First-principles data

a (101) superlattice of rutile TiO2 and GeO2, 1 and 1 cation planes in turn, stress-free; DFT (LDA) (remark: not checked against measurements); total energy referenced to 0.5 rutile-phase TiO₂ plus 0.5 rutile-phase GeO₂ 122.3 meV per formula unit